DFT results

When NiB$_4$O$_7$ [Cmcm] is calculated with r²SCAN, the maximum local spin moment is 1.704 Bohr magnetons. We ran PBEsol on monoclinic Y$_2$O$_3$ [C2/m] (remark: doubtful) and found that its direction-averaged hole mass m$_h$ (harmonic mean) is 1.264 mₑ. We ran SevenNet-l3i5 (machine-learned potential) on Cu$_{\mathrm{Co}}$ in CoCrV$_2$ [P4/mmm] (substituted fraction x = 1/8) (remark: doubtful: it relaxed to a cell whose proportions differ from the given one's by over 8%) and found that its substitution energy E$_{sub}$ is 0.32 eV. We ran PET-OMAD-S (machine-learned potential) on neutral Va$_{\mathrm{Ta}}$ in Ir$_7$Ta [Fm$\bar{3}$m] (Ir-rich environment, 32 atoms per supercell) and found that its formation enthalpy is 0.78 eV. When neutral Cd$_{\mathrm{Zn}}$ (site 1 of 3) in ordered Cd$_{0.5}$Hg$_{0.125}$Zn$_{0.375}$Se [Cm] (calculated in a cell of 32 atoms) is calculated with HSE06, the calculated largest energy gap near the Fermi level is 1.353 eV and the calculated E$_{gap}$ (HOMO-LUMO) is 1.353 eV. When a sheet of RhSbSe4 [C2/m] (4 layers) is calculated with HSE06+D3, the calculated band gap is 1.02 eV. We ran r2SCAN+D3(BJ)-ATM on Hf substituting for Ga (site 2 of 2) in monoclinic Ga2S3 [Cc] (1 in 12) and found that its total spin magnetic moment of the cell is 1 Bohr magnetons and its maximum local spin moment is 0.285 Bohr magnetons. When a slab model of the (110) surface of Zr$_4$ScN$_5$ (approx. thickness: 10 Å, orientation: {210} (parent cubic basis), substitution: O for outermost N) is calculated with PBEsol, the calculated band gap is 0.00 eV. We ran HSE03 on a sheet of LiZnCl3 [Cmc21] (3 layers) and found that its calculated minimum vertical band gap is 5.767 eV. We ran HSE06 on ordered In$_{0.8}$Al$_{0.2}$P$_{0.2}$Sb$_{0.8}$(100) surface [Imm2] (8.9-Å-thick slab) and found that its calculated band gap is 1.42 eV. When RbC$_3$O$_3$ [C2/m] is calculated with r²SCAN, the median optical transition energy is 1.743 eV. When Bi$_2$MgBaO$_5$ [Immm] is calculated with WC, the direction-averaged hole mass m$_h$ (harmonic mean) is 0.772 mₑ. We ran r2SCAN+D3(BJ) on TiBaS$_4$ [C2/c] and found that its atomic volume is 27.4 Å³/atom. When neutral Li$_{\mathrm{i}}$ in ordered Sr$_2$PCl$_{0.5}$Br$_{0.5}$ [P2/m] (calculated in a cell of 32 atoms) is calculated with HSE06 (remark: doubtful), the total spin magnetic moment of the cell is 0.000 Bohr magnetons and the maximum local spin moment is 0.000 Bohr magnetons. When P substituting for Se (site 4 of 4) in ZrSnSe4 [Cmc21] (1 in 24) is calculated with r2SCAN+D3(BJ), the lattice parameter a is 3.809 Å, the cell parameter along the b axis is 15.29 Å, the lattice parameter c is 10.83 Å, the mean separation between the doped site and its nearest neighbour (NN) is 2.272 Å and the relative change in volume per atom is -0.868 %. We ran r²SCAN on Y$_4$CS$_3$ [I4/mmm] and found that its lattice parameter a is 5.442 Å and its lattice parameter c is 10.90 Å. We ran r²SCAN on Al$_3$Ru$_6$Nb$_2$Ti(001) surface [Immm] (12.9-Å-thick slab) and found that its surface energy σ is 2.67 J m⁻². When Cl$_{\mathrm{Se}}$ (next to 6 Sn) in Sn$_2$SrSe$_3$ [P$\bar{3}$m1] (substituted fraction x = 1/12) is calculated with HSE06 (remark: doubtful: it includes the strain energy of another functional's geometry), the substitution energy E$_{sub}$ is 0.52 eV. We ran SOGGA11 on Sr4Pt2Pd [R-3m] and found that its density of states N(E) averaged over approximately E$_F$ ± 0.4 eV is 0.373 states/eV per atom. We ran r²SCAN on BiCuSr(11$\bar{2}$0) surface [P6$_3$/mmc] (9.2-Å-thick slab) and found that its IP is 3.73 eV. When Sn$_2$FeZr$_6$ [P$\bar{6}$2m] is calculated with LDA, the density of states N(E) averaged over approximately E$_F$ ± 0.4 eV is 1.064 states/eV per atom. We ran PBEsol on neutral Va$_{\mathrm{S}}$ (3-fold site) in AuNi$_4$S$_8$ [F$\bar{4}$3m] (calculated in a cell of 26 atoms) and found that its density of states N(E) averaged over approximately E$_F$ ± 0.4 eV is 0.519 states/eV per atom. We ran SevenNet-0 (machine-learned potential) on neutral Te$_{\mathrm{Sn}}$ in SnHfSe$_2$Te$_2$ [P$\bar{3}$m1] (24-atom simulation cell, with respect to the elemental phases) (remark: doubtful: it includes the strain energy of another functional's geometry) and found that its formation enthalpy is 1.18 eV. When Ru$_2$LaSiAs(100) surface [I4mm] (6.3-Å-thick slab) is calculated with PBEsol+DMFT, the max. long-lived d moment (PM state) is 0.168 Bohr magnetons, the largest instantaneous d-shell magnetic moment is 1.473 Bohr magnetons and the quasiparticle mass renormalisation is 1.137. We ran vdW-DF-cx on neutral Va$_{\mathrm{S}}$ (site 3 of 4) in ordered Mg$_{0.4}$Zn$_{0.6}$S$_{0.8}$Se$_{0.2}$ [Cm] (30-atom simulation cell, with respect to the elemental phases) (remark: doubtful: it includes the strain energy of another functional's geometry) and found that its formation enthalpy is 4.06 eV. When neutral Zn$_{\mathrm{i}}$ in ZnHgMgS$_3$ [P3m1] (48-atom simulation cell, with respect to the elemental phases) is calculated with r²SCAN, the formation enthalpy is 1.23 eV. We ran LDA on HgCdBeS$_3$(11$\bar{2}$0) surface [P3m1] (5.8-Å-thick slab) and found that its CBM depth below vacuum is 4.45 eV. We ran PBEsol on Mg$_2$Ba$_2$AsPH$_2$ [P31m] and found that its atomic volume is 20.8 Å³/atom. We ran WC on Zn$_2$MgP$_2$ [P$\bar{3}$m1] and found that its average electron effective mass is 0.20 mₑ. We ran HSE06 on neutral Va$_{\mathrm{Si}}$ (next to 3 Ni and 6 Ta) in NiTaSi [P$\bar{6}$2m] (calculated in a cell of 27 atoms) and found that its density of states N(E) averaged over approximately E$_F$ ± 0.4 eV is 0.433 states/eV per atom. When neutral As$_{\mathrm{Pd}}$ in Pd$_2$Sc$_5$As [Fmmm] (calculated in a cell of 32 atoms) is calculated with r2SCAN+SOC, the density of states N(E) averaged over approximately E$_F$ ± 0.4 eV is 0.863 states/eV per atom. When Zn$_{\mathrm{Ag}}$ in In$_5$Ag$_2$Ca [Immm] (substituted fraction x = 1/6) is calculated with vdW-DF-cx, the density of states N(E) averaged over approximately E$_F$ ± 0.4 eV is 0.326 states/eV per atom.